{"formula": "Rb3AuO3", "sg": "C2/m", "xc": "PBE", "density [g/cm³]": 5.36, "energy above competing phases [meV/atom]": -23, "cohesive energy [eV/atom]": 3.07}